Ga₂NbTi₃ (No. 123)
functional: r²SCAN
⟨q_Bader⟩(Ti): 0.96 e
⟨q_Bader⟩(Nb): -0.62 e
⟨q_Bader⟩(Ga): -1.13 e

ScYSe₃ (No. 62)
functional: r²SCAN
⟨q_Bader⟩(Y): 1.99 e
⟨q_Bader⟩(Sc): 1.80 e
⟨q_Bader⟩(Se): -1.26 e

BaVO3 (Pm-3m)
functional: r2SCAN+U
⟨q_Bader⟩(Ba): 1.58 e
⟨q_Bader⟩(V): 2.16 e
⟨q_Bader⟩(O): -1.25 e

CuV₂P₄O₁₄ (No. 14)
functional: r2SCAN+U
⟨q_Bader⟩(Cu): 1.25 e
⟨q_Bader⟩(V): 2.10 e
⟨q_Bader⟩(P): 3.90 e
⟨q_Bader⟩(O): -1.50 e

Y6AlTe2 (P-62m)
functional: r2SCAN+rVV10
⟨q_Bader⟩(Y): 1.08 e
⟨q_Bader⟩(Al): -2.69 e
⟨q_Bader⟩(Te): -1.89 e

Au₂Rh₂Ca₅ (No. 64)
functional: r²SCAN
⟨q_Bader⟩(Ca): 1.32 e
⟨q_Bader⟩(Rh): -1.83 e
⟨q_Bader⟩(Au): -1.46 e

Sn₃La₅Cl (No. 193)
functional: r²SCAN
⟨q_Bader⟩(La): 1.30 e
⟨q_Bader⟩(Sn): -1.88 e
⟨q_Bader⟩(Cl): -0.89 e

Au₂GeBi₂ (No. 2)
functional: r²SCAN
⟨q_Bader⟩(Au): -0.58 e
⟨q_Bader⟩(Ge): 0.43 e
⟨q_Bader⟩(Bi): 0.36 e

SnZn₂Ca₂ (No. 71)
functional: r²SCAN
⟨q_Bader⟩(Ca): 1.34 e
⟨q_Bader⟩(Zn): -0.76 e
⟨q_Bader⟩(Sn): -1.17 e

AuAg₆F₁₂ (No. 2)
functional: r²SCAN
⟨q_Bader⟩(Ag): 1.04 e
⟨q_Bader⟩(Au): 1.54 e
⟨q_Bader⟩(F): -0.65 e

SnIn₂Pd₃La₃ (No. 38)
functional: r²SCAN
⟨q_Bader⟩(La): 1.44 e
⟨q_Bader⟩(Pd): -1.19 e
⟨q_Bader⟩(In): -0.17 e
⟨q_Bader⟩(Sn): -0.40 e

Mg(ClO₂)₂·6H₂O (No. 137)
functional: r2SCAN+rVV10
⟨q_Bader⟩(Mg): 1.78 e
⟨q_Bader⟩(H): 0.64 e
⟨q_Bader⟩(Cl): 1.01 e
⟨q_Bader⟩(O): -1.15 e

SnNi₃Li₄O₈ (No. 12)
functional: r2SCAN+U
⟨q_Bader⟩(Li): 0.91 e
⟨q_Bader⟩(Ni): 1.37 e
⟨q_Bader⟩(Sn): 2.50 e
⟨q_Bader⟩(O): -1.28 e

C₈H₁₈Cl₃FeN₂O₆ (No. 5)
functional: r2SCAN+U+rVV10
⟨q_Bader⟩(N): -1.09 e
⟨q_Bader⟩(H): 0.27 e
⟨q_Bader⟩(Fe): 1.90 e
⟨q_Bader⟩(C): 0.63 e
⟨q_Bader⟩(O): -1.26 e
⟨q_Bader⟩(Cl): -0.70 e

Mo₂Rb₃Cl₉ (No. 194)
functional: r2SCAN+U+rVV10
⟨q_Bader⟩(Rb): 0.88 e
⟨q_Bader⟩(Mo): 1.70 e
⟨q_Bader⟩(Cl): -0.67 e

Ni₃Cr₂TiP₆O₂₄ (No. 146)
functional: r2SCAN+U
⟨q_Bader⟩(Ni): 1.52 e
⟨q_Bader⟩(Cr): 2.01 e
⟨q_Bader⟩(Ti): 2.46 e
⟨q_Bader⟩(P): 3.90 e
⟨q_Bader⟩(O): -1.43 e